{"formula": "cleavage of the In–N bond by HF in water for the InCl2(H2O)-NHIn(OH)2(H2O) cluster model of InN", "case": "3 additional explicit waters, etchant concentration 1 mol/L, via initial coordination of the entering group to the metal", "xc": "LC-ωPBE-D3(BJ)/SMD//B3LYP-D4", "remark": "this method missed its lab check; the metal has fewer neighbors than in many solids, so may react far more easily than its film; the metal may hold too few waters; ωB97M-V's barriers on metals are below measured ones; forms with a further bridge, which can be much lower, were left out", "free energy of activation ΔG_act (25 °C, max. rise from reactants or any prior minimum) [kJ/mol]": 60.2, "log10 of the per-bond transition state theory rate in s⁻¹ at 25 °C in 1 M etchant": 2.2}
{"formula": "(10-14) MgCl2", "case": "reaction Mg* + Cl* + CH3SH(g) → Mg(SCH3)* + HCl(g) at a top Mg atom (originally bonded to 5 Cl), A = 1.56 nm² per surface cell", "xc": "HSE06-D3(BJ)//r²SCAN+rVV10", "remark": "not checked against measurements", "energy of reaction for ligand uptake [eV]": 0.52}
{"formula": "hydroxylated monoclinic (-111) HfO2 with surface densities of 2.3 × 10¹⁴ cm⁻² terminal OH, 2.3 × 10¹⁴ cm⁻² bridging OH and 2.3 × 10¹⁴ cm⁻² H2O", "case": "C atom (in C5H7O2; bonded to H and 2 C) of reacted acetylacetone (enol) (split into C5H7O2 (on Hf) and H (on O)), coverage = 0.76/nm2", "xc": "PBEsol ΔSCF on r²SCAN+rVV10 geometries", "remark": "not checked against measurements; other products may be lower", "C 1s binding energy shift relative to C bonded to H and 2 C in gas-phase acetylacetone [eV]": -1.15}
{"formula": "the reaction HCOOH* → HCOO* + H* on Ru(0001) precovered with 1.9 (Cp) per nm²", "case": "1.59 nm² cell", "xc": "RPBE//rev-vdW-DF2", "remark": "any barrier to entering the layer is left out", "transition-state energy referenced to the vapor-phase reactant [eV]": 0.25}
{"formula": "cluster of 2 Pt atoms on a single layer of 1T-PtSe2", "case": "lowest-energy geometry found, no chemical reaction with the support", "xc": "PBEsol", "remark": "the same calculation in r2SCAN+rVV10 missed its lab check; rests on an intact structure that is metastable against reacting with the surface; the program warned about an electronic state", "per-atom atomisation energy of the adsorbed cluster into gas-phase atoms, leaving the clean slab [eV]": 3.99}
{"formula": "theta-alumina", "case": "Mg-on-Al substitution (Mg_Al), on Al bonded to 6 O at 1.93 Å on average, magnetization 1 μB per cell at charge 0 and 0 μB per cell at charge -1", "xc": "DD-r²SCAN", "remark": "such values missed their lab check", "classical (Franck-Condon) emission energy for radiative electron capture at charge 0 [eV]": 5.26, "vertical photoionisation energy for hole release from charge state 0 [eV]": 3.39}
{"formula": "ordered Hf0.5Zr0.5O2", "sg": "Pc, no. 7", "case": "pair made of a Ta-on-Hf substitution and interstitial O (Ta_Hf–O_i), polar orthorhombic phase, Hf and Zr in alternate (001) planes, charge -2, spin 1/2, about C1 symmetry, nucleus: Zr with 7 O at 2.03 to 2.30 Å, 3.42 Å from the atom with the most spin", "xc": "HSE06", "remark": "hardly checked against measurements for such a metal; the isotropic part is numerically unsure by about 3 MHz; the isotropic part lacks core polarization", "⁹¹Zr isotropic hyperfine coupling constant [MHz]": -3.44}
{"formula": "a-InGaO (In:Ga = 1:2)", "case": "Ga atom (bonded to 4 O; 2.21 Å from the defect) at interstitial H (charge +1; as a hydroxyl; nearest metals Ga at 2.2 Å, Ga at 2.4 Å, Ga at 2.7 Å, Ga at 2.7 Å and Ga at 2.8 Å)", "xc": "LAK on r²SCAN geometries", "remark": "such values missed their lab check; a learned potential made the glass; includes a lasting rearrangement of the glass", "gallium-71 quadrupolar coupling C_Q [MHz]": -15.6}
{"formula": "cubic Ta (tantalum)", "sg": "Im-3m, no. 229", "case": "Br bound to a monovacancy, Br coordinated by 11 Ta, vacancy formation energy included, Br referenced to gas-phase Br2", "xc": "RPBE on rescaled r²SCAN geometries", "remark": "not checked against measurements", "solution energy without ZPE correction [eV]": 2.39, "heat of solution with the ZPE correction calculated in r2SCAN [eV]": 2.39}
{"formula": "α-cristobalite SiO2(101) slab terminated with Cl at an areal density of 4.9 nm⁻²", "case": "etch step (*O)SiCl3 + HCl(g) → *OH + SiCl4(g) (HCl breaking the last Si-O back bond; once the site has reacted with 2 HCl), 1.63 nm² slab model", "xc": "rev-vdW-DF2//r²SCAN+rVV10", "remark": "r2SCAN+rVV10 missed its lab check on barriers", "E(TS) − E(adsorbed reactants) [eV]": 1.41, "E(TS) − E(separated reactants) [eV]": 1.20, "reverse barrier from the adsorbed products [eV]": 1.16, "effective activation energy Ea,eff (largest rise from any state to any subsequent state, desorption included) [eV]": 1.41}
{"formula": "cubic ordered Mg0.25Zn0.75Se", "sg": "P-43m, no. 215", "case": "Bi-on-Mg substitution (Bi_Mg), ordered phase of the alloy", "xc": "r2SCAN", "N_unpaired (q = +1)": 0.0, "N_unpaired (q = 0)": 1}
{"formula": "defect-free fcc Au", "case": "mode I loading normal to (111) at 0 K, fixed cross-section, no shear, slip suppressed by the minimum cell size, tension positive", "xc": "r2SCAN", "normal stress at 16.5% elongation [GPa]": 12.9, "normal stress at 17.25% elongation [GPa]": 12.9, "normal stress at 18% elongation [GPa]": 12.8, "normal stress at 21% elongation [GPa]": 12.0, "normal stress at 24% elongation [GPa]": 10.2}
{"formula": "the reaction HF* + O* → OH* + F* on Ir(100)", "xc": "harmonic transition-state theory on r²SCAN+rVV10//rev-vdW-DF2", "remark": "the same calculation in rev-vdW-DF2 missed its lab check on barriers; no saddle was found on the path", "base-10 logarithm of the per-site forward rate constant in s⁻¹ at 200 °C and unit coverages": 11.5, "base-10 logarithm of the per-site forward rate constant in s⁻¹ at 300 °C and unit coverages": 11.6, "base-10 logarithm of the per-site forward rate constant in s⁻¹ at 400 °C and unit coverages": 11.6}
{"formula": "splitting of surface-bound HCHO into surface-bound HCO and H on the rhodium (111) surface already carrying 1.9 ethylcyclopentadienyl ligands per square nanometer", "case": "lateral cell area: 1.57 nm²", "xc": "r²SCAN+rVV10//rev-vdW-DF2", "remark": "the same calculation in rev-vdW-DF2 missed its lab check on clean surfaces' barriers; the slab's lower magnetic state isn't used", "transition-state energy relative to the adsorbed reactant [eV]": 0.06, "Ea of the reverse step, with the products adsorbed apart as the reference [eV]": 0.79}
{"formula": "MgO", "sg": "Fm-3m", "case": "Co on Mg's site, charge +1", "xc": "r2SCAN", "remark": "such values missed their lab check; the ground state's spin is unsure", "mean initial-state O 1s binding energy shift of 6 atoms at 2.0 Å from the defect centre, relative to the pristine crystal [eV]": 1.08}
{"formula": "ZB gallium arsenide", "case": "pair made of a Se-on-As substitution and the As vacancy (Se_As–V_As), N↑ − N↓ equivalent to 0 μB at q = +2 and 1 μB at q = +1", "xc": "HSE06", "remark": "one charge is never the lowest (negative U); the pair isn't bound at some charges; the carrier changes its orbital on the way; one vibration describes it poorly; from an extrapolated curve; such barriers missed their lab check, and real ones can be far lower", "classical electron capture barrier at charge +2 from the configuration coordinate diagram [eV]": 0.02}
{"formula": "ordered inverse spinel zinc orthostannate", "sg": "P4_122, no. 91", "case": "Mg-on-Sn substitution (Mg_Sn)", "xc": "r²SCAN with HSE06 band edges", "remark": "the host's gap may be too narrow; the carriers probably lie mostly on the host's atoms", "acceptor ionization energy (0/−) [eV]": 1.21, "(0/−) thermodynamic transition level below the conduction band edge [eV]": 2.06, "(−/2−) thermodynamic transition level above the valence band edge [eV]": 1.75, "(−/2−) thermodynamic transition level below the conduction band edge [eV]": 1.52}
{"formula": "polar orthorhombic (Pca21) ZrO2 with Y on 6.25% of the cation sites and Nb on 6.25% of the cation sites", "case": "(001) film at +2% biaxial strain, one quasi-random Zr28Y2Nb2O64 cell, uniform polarization reversal with the polar and spacer layers swapping roles", "xc": "PBEsol", "remark": "not checked against measurements", "switching barrier Eb [meV per formula unit]": 11.4, "ΔE(reversed − initial), same dopant site occupancy [meV per formula unit]": -1.6, "switched charge density along c divided by two (Ps) [μC cm⁻²]": 45.3}
{"formula": "V-doped 3C-SiC (F-43m) with 6.25% of the Si sites substituted (3.0×10²¹ cm⁻³)", "case": "non-SOC calculation, ordered array of charge-neutral dopants, undoped r2SCAN cell parameters, dopant point group -42m", "xc": "LAK on r²SCAN geometries", "remark": "not checked against measurements; another form is close in energy, and other methods may prefer it", "total magnetic moment per dopant [μ_B]": 1, "spin magnetic moment at the V site [μ_B]": 0.99, "magnetic moment on the neighbours of V [μ_B]": -0.09}
{"formula": "hexagonal Ti3SiC2 (titanium silicon carbide)", "sg": "P6_3/mmc, no. 194", "case": "V_C–O complex, O coordinated by 6 Ti, vacancy formation energy included, O referenced to O2 gas and removed C to elemental C", "xc": "RPBE on rescaled r²SCAN geometries", "remark": "not checked against measurements", "solution energy without ZPE correction [eV]": -2.93, "heat of solution with the ZPE correction calculated in r2SCAN [eV]": -2.90}
{"formula": "cuprite cuprous oxide", "case": "pair made of a Cl-on-O substitution and a Zn-on-Cu substitution (Cl_O–Zn_Cu), most favourable atomic arrangement for each defect charge", "xc": "HSE06", "remark": "the supercell may bias an open shell's anisotropy; not checked against measurements", "min. slope of formation energy vs. (001) biaxial tensile strain across orientational variants of the defect, q = +1, EF = VBM [meV/%]": -72, "largest (most positive) strain derivative of the formation energy among defect orientations, (001) biaxial tension, charge state +1, Fermi level at the valence band maximum [meV/%]": 4, "dE_f/dε for uniaxial stress ∥ [110] (ε > 0 in tension, q = +1, EF = E_VBM, min. over orientations) [meV/%]": -26, "upper limit over orientations of the formation energy vs. tensile strain slope, uniaxial stress along [110], charge +1, Fermi energy at the valence band edge [meV/%]": 9}
{"formula": "β-Si3N4(0001) surface with 6.0 NH2 and 6.0 NH groups per nm²", "case": "etch step (*N)2(*NH)Si(NH2) + HF(g) + HF(g) → (*N)(*NH)SiF(NH2) + *NH + HF(g) (HF breaking the Si-N back bond (to *N), with a second HF as the proton's relay), A = 1.50 nm² per surface cell", "xc": "rev-vdW-DF2//r²SCAN+rVV10", "remark": "r2SCAN+rVV10 missed its lab check on barriers; a better way to the gas may need less; a higher saddle may lie on the way; the saddle covers only a later part of the step", "Ea,overall (largest rise from any state to a later one, incl. desorption) [eV]": 2.25}
{"formula": "bare In0.5Ga0.5As(110)", "case": "etch step *InF + HF(g) → *InF-F + H (on 1 As) (HF splitting its H-F bond; once the site has reacted with 1 HF), 1.46 nm² cell", "xc": "rev-vdW-DF2//r²SCAN+rVV10", "remark": "not checked against measurements; a higher saddle may lie on the way; other bonds change too; the alloy is an ordered stand-in; the product isn't quite the equation's; the saddle covers only a later part of the step; the saddle covers only part of the step", "Ea,rev [eV]": 0.40}
{"formula": "Si dangling-bond defect of the Si_2O≡Si type near the interface of HfSiO4 on Si(001)", "case": "0.7 Å into the Si from interface 1, the upper (001) face of Si against HfSiO4, total charge 0, reaction: Si-H + HCl → Si-Cl + H2", "xc": "r²SCAN+rVV10", "remark": "one path at one site in one model; the products have a lower arrangement; not checked against measurements", "Ea,rev [eV]": 1.50, "ΔE_rxn [eV]": -0.79}
{"formula": "the gas-phase protolysis SiBr4 + CH3SH → SiBr3SCH3 + HBr", "xc": "ωB97M-V//ωB97X-D3(BJ)", "reaction enthalpy ΔHr (298 K) [kJ/mol]": 14.5, "reaction Gibbs energy ΔrG at 100 °C and 1 bar [kJ/mol]": 15.7, "reaction Gibbs energy ΔrG at 200 °C and 1 bar [kJ/mol]": 16.2, "reaction Gibbs energy ΔrG at 300 °C and 1 bar [kJ/mol]": 16.6, "reaction Gibbs energy ΔrG at 400 °C and 1 bar [kJ/mol]": 16.9}
{"formula": "monoclinic zirconia", "case": "Sb-on-Zr substitution (Sb_Zr), N↑ − N↓ equivalent to 1 μB at q = 0 and 0 μB at q = -1", "xc": "DD-r²SCAN + one-dimensional multiphonon theory with HSE06 coupling", "remark": "one charge is never the lowest (negative U); the host also self-traps holes; other routes probably dominate; such values missed their lab check badly, and real capture can be far faster", "direct nonradiative multiphonon hole capture cross section at T = 300 K, initial charge state -1 [cm²]": 1e-24}
{"formula": "cubic ordered InAs0.25P0.75", "sg": "P-43m, no. 215", "case": "Li interstitial (Li_i), ordered phase of the alloy", "xc": "DD-RSH-CAM + a hydrogenic model with r²SCAN's band mass", "remark": "a lower state may be missing; this method missed its lab check", "(+/0) thermodynamic transition level above the valence band edge [eV]": 1.18, "donor ionization energy (+/0) [eV]": 0.00}
{"formula": "InGaZnO4 (amorphous, surface OH: 6.9 nm⁻²)", "case": "band of the symmetric C-H stretch of CH3 bonded to Si (2 modes per cell) at the reacting site before the step O-H* + O-SiMe2(NMe2)* → (O)2SiMe2* + HNMe2 (earlier: SiMe2(NMe2)2 binds at O-H and loses NMe2 as HNMe2), A_cell = 1.2 nm²", "xc": "PBEsol", "remark": "not checked against measurements; one small patch, and a learned potential made the glass; rough, from few k-points", "per-cell infrared absorption intensity summed over x and y in the surface plane [km/mol]": 25}
{"formula": "hexagonal TaSi2 (tantalum disilicide)", "sg": "P6_222, no. 180", "case": "vacancy-mediated migration of Rh, substituting for Si, as a complex with a vacant Si site", "xc": "r2SCAN", "remark": "not checked against measurements", "Eb(solute–vacancy), with Eb > 0 for attraction [eV]": 0.43}
{"formula": "amorphous In-Zn oxide (In:Zn = 5:1)", "case": "O atom (of a hydroxyl; neighbours Zn at 2.04 Å (which has 5 O), In at 2.23 Å (5 O), In at 2.36 Å (6 O); H at 0.992 Å; 0.99 Å from the defect) at interstitial H (charge +1; as a hydroxyl; nearest metals Zn at 2.4 Å, In at 2.6 Å, Zn at 2.7 Å, In at 2.7 Å and In at 2.8 Å)", "xc": "LAK with a full core hole on r²SCAN geometries", "remark": "such values missed their lab check; a learned potential made the glass", "E_onset(with defect) − E_onset(without defect) for the same atom's O K-edge absorption [eV]": 2.27, "E_centroid(with defect) − E_centroid(without defect) for the same atom's O K-edge absorption [eV]": 0.81}
{"formula": "hexagonal 4H-SiC(0001) with one OH per top-layer Si", "case": "ordered monolayer of the silanetriol C10H7F17O3Si (O-H* + R-Si(OH)3 → O-Si(OH)2R* + H2O, R = 1H,1H,2H,2H-perfluorodecyl)", "xc": "BEEF-vdW on rev-vdW-DF2 geometries", "remark": "not checked against measurements; on the hexagonally stacked one of this polytype's two terraces; the silanes aren't cross-linked; a small difference, which magnifies errors; at one density or more, the reference surface relaxed to a lower form", "differential reaction energy per molecule from 2.44 to 3.05 molecules/nm² (negative = favorable) [eV]": -0.8, "differential reaction energy per molecule from 3.05 to 3.49 molecules/nm² (negative = favorable) [eV]": 0.2}
{"formula": "substitutional Zn on an Al site near the amorphous Al2O3/amorphous InGaZn4O7 interface", "case": "distance to interface 2 = 0.9 Å, in a-Al2O3, O coordination number 5", "xc": "HSE06", "remark": "one site in one model", "total spin magnetisation in charge state 0 [μ_B]": 1, "Zn–O bond length, the shortest bond of the Zn atom, in charge state 0 [Å]": 1.967, "intrinsic atomic orbital (IAO) partial charge of Zn in charge state 0 [e]": 1.54, "largest atomic Hirshfeld spin population, on O, charge state 0 [μ_B]": 0.68}